Q: What does optB88-vdW//rev-vdW-DF2 give for cyclo[CH(O)CH₂CH₂CHCHCH]_ad + O_ad → cyclo[CH(O)CH₂CHCHCHCH]_ad + OH_ad on the (10-15) surface of Ru (remark: not checked against measurements)?
A: The reaction energy with each species adsorbed separately is -0.03 eV.

Q: What does optB88-vdW//rev-vdW-DF2 give for an overlayer of NH₃ on Si-terminated CoSi₂(111) (surface cell area 1.12 nm²) (remark: not checked against measurements; at best metastable in rev-vdW-DF2)?
A: The integral adsorption energy per adsorbate at 5.4 nm⁻² (negative if bound) is -0.29 eV.

Task: estimate the rev-vdW-DF2 result for CH2C(CH2)NH2 adsorbed on Si-terminated NiSi2(111).
Answer: shortest C–Si bond length between adsorbate and surface 2.03 angstrom, length of the C–C bond in the adsorbed state 1.46 angstrom and d(C–N) in the adsorbate 1.34 angstrom

Q: What does scalar-relativistic r2SCAN give for an isolated system of one neutral carbon atom and one neutral niobium atom (spin-polarized (unrestricted), lowest state found)?
A: The difference between the numbers of majority- and minority-spin electrons at 0.4 Å is 3, the difference between the numbers of majority- and minority-spin electrons at 0.45 Å is 3, the difference between the numbers of majority- and minority-spin electrons at 0.5 Å is 3, the difference between the numbers of majority- and minority-spin electrons at 0.6 Å is 3, the difference between the numbers of majority- and minority-spin electrons at 0.7 Å is 3 and the difference between the numbers of majority- and minority-spin electrons at 0.8 Å is 3.

Q: What does HSE06 ΔSCF on r2SCAN+rVV10 geometries give for an O atom (in Cl2MoO2; bonded to Mo, and to Si of the surface) of reacted MoO2Cl2 (turned into Cl3MoO2 (with Cl from the slab, on Si)) on Si(100)-(2×1), with one Cl on each dimer atom (coverage 0.85 per nm²) (remark: its lab check passed, but had no case like this; other products may be lower; less sure, as electrons probably drifted into a level that the hole pulls down)?
A: The O 1s BE (vs. E_vac of the adsorbate-free surface, one-point calibration to experiment) is 536.71 eV.

Task: estimate the PW6B95-D3(BJ)//ωB97X-D3(BJ) result for the SiHCl₂CH₃···AlH(CH₃)₂ product complex formed by gas-phase ligand exchange between SiH₂Cl₂ and Al(CH₃)₃ (spin singlet) (remark: not checked against measurements).
Answer: relative enthalpy at 298 K (vs. separated reactants) -49.7 kJ mol⁻¹

Q: What does optB88-vdW//rev-vdW-DF2 give for decomposition of adsorbed HCOOH to adsorbed HCO and adsorbed OH on the Rh(111) surface (remark: the same calculation in rev-vdW-DF2 missed its lab check)?
A: The activation energy from the adsorbed reactant is 0.50 eV and the transition-state energy referenced to the vapour-phase reactant is -0.27 eV.

Task: estimate the ωB97M-V/SMD//B3LYP-D4 result for the second transition state in the aqueous cleavage of the Si-C bond of SiF3-CH3 (a cluster model of a low-k organosilicate) by acid hydrolysis with H3O⁺ (4 further explicit waters, etchant at 1 mol/L, associative path; at this point: Si-O forms, Si-C breaks and H transfer).
Answer: WBI of the Si–C bond to the leaving group 0.46, IAO partial charge of the central Si 1.99 e and IAO charge on the leaving C -0.88 e